Calculated properties

When Ba₃La₂Y₂O₉ (space group #146) is calculated with SevenNet-l3i5 (machine-learned potential), the elastic constant C44 is 30.88 GPa, the highest zone-centre vibration of the computed cell is 605.0 cm⁻¹, the energy of mixing from Ba3Y4O9 and Ba3La4O9 in the R3 structure is -4.253 meV/atom, the Poisson's ratio (Hill average) is 0.308, the longitudinal speed of sound in a polycrystal is 5.097 km/s and the transverse speed of sound in a polycrystal is 2.686 km/s.
When neutral Al on the N site (site 1 of 3) in GaAlBN₃ (space group #9) (36-atom cell, from the pure elements) is calculated with HSE06, the formation energy is 9.22 eV.
When a neutral vacancy on the Hg sublattice in Tl₂HgSiSe₄ (space group #121) (32-atom cell, from the pure elements) is calculated with r2SCAN+rVV10+SOC (remark: doubtful: it includes the strain energy of another functional's geometry), the formation energy is 2.15 eV.
When Pt incorporated on the Au sublattice in BaAuCu (space group #187) (1 in 8) is calculated with PBEsol (remark: doubtful), the density of states within about 0.4 eV of the Fermi level is 0.387 states/eV per atom.
We ran PBEsol on the (0 1 0) ordered K₀.₄Li₀.₆Br surface (space group #12) (4.2 Å film) and found that its electron affinity is 1.99 eV.
We ran HSE06 on Ga substituting for Sn in Fe2MnSnN (space group P4/mmm) (25% Ga) (remark: doubtful) and found that its net spin moment of the cell is 28.76 μB.
When Sc₄Pd₂AuGa (space group #166) is calculated with r²SCAN, the volume is 18.5 Å³ per atom.
We ran r²SCAN on a film, in (10-10) orientation, of Ba₂LaAg₆ (about 7 Å thick ({11-20} on the underlying hexagonal axes), with Cd for the outermost Ag) and found that its work function is 3.16 eV.
We ran r²SCAN on the (1 1 0) HfAuCuZn surface (space group #216) (8.9 Å film) and found that its surface energy is 1.61 J/m².
When Sr₂NH (space group #164) is calculated with PBEsol, the bulk modulus is 41 GPa.
We ran r2SCAN+D3(BJ)-ATM on neutral H in an interstitial position in Ti₂Si₃C₅ (space group #44) (50-atom cell, from the pure elements) and found that its formation energy is 0.59 eV.
We ran r²SCAN on BaAg₃In (space group #107) and found that its density of states within about 0.4 eV of the Fermi level is 0.460 states/eV per atom.
We ran TM on neutral Te on the Cl site in SbTeCl (space group #156) (27-atom cell, from the pure elements) (remark: doubtful: it includes the strain energy of another functional's geometry) and found that its formation energy is 1.58 eV.
When vanadium incorporated on the Ge sublattice in orthorhombic CuGeO₃ (1 in 8) is calculated with r2SCAN+D3(BJ) (remark: not the ground state), the net spin moment of the cell is 7 μB and the largest spin moment on one atom is 0.710 μB.
We ran PBEsol on Mn substituting for Ru in Mg2RuGa (space group P63/mmc) (1 in 8) and found that its density of states within about 0.4 eV of the Fermi level is 0.588 states/eV per atom, its spin polarisation near the Fermi level is -7.81 %, its net spin moment of the cell is 2.583 μB and its largest spin moment on one atom is 3.026 μB.
We ran r2SCAN+rVV10+SOC on Sn2SeTe (space group Pmm2) and found that its volume is 29.8 Å³ per atom.
We ran MS0 on a neutral vacancy on the vanadium sublattice in Ag₂AuVS₄ (space group #121) (32-atom cell) and found that its density of states within about 0.4 eV of the Fermi level is 0.474 states/eV per atom.
We ran r2SCAN+SOC on Pd incorporated on the Au sublattice (5-fold site) in LaAu₃In₄ (space group #123) (1 in 12) and found that its density of states within about 0.4 eV of the Fermi level is 0.415 states/eV per atom.
We ran HSE06 on the (0 1 0) In₃Al₂P₃Sb₂ surface (space group #8) (8.4 Å film) and found that its theoretical smallest direct gap is 1.923 eV.
We ran r²SCAN on Ru₅Co₃Ge₂Si₆ (space group #99) (remark: doubtful) and found that its shear modulus (Hill average) is 88.92 GPa, its Young's modulus (Hill average) is 237.7 GPa, its elastic constant C11 is 436.7 GPa, its elastic constant C12 is 131.2 GPa, its elastic constant C13 is 167.6 GPa and its elastic constant C33 is 373.6 GPa.
We ran evGW0@PBEsol on MgP2 (space group Cmce) and found that its theoretical widest gap near the Fermi level is 1.179 eV and its theoretical gap between filled and empty levels is 1.179 eV.
We ran HSEsol+SOC on the (11-20) surface of WMoCr (space group P3m1) (6.5 Å film) and found that its theoretical band gap is 0.00 eV.
When a neutral Pd interstitial in Pd5Bi2 (space group P-1) (28-atom cell, Bi-rich) is calculated with SevenNet-l3i5 (machine-learned potential), the formation energy is 1.03 eV.
When the (11-20) Ca₂AgAuAs₂ surface (space group #187) (6.6 Å film) is calculated with r2SCAN+SOC, the ionization potential is 4.42 eV.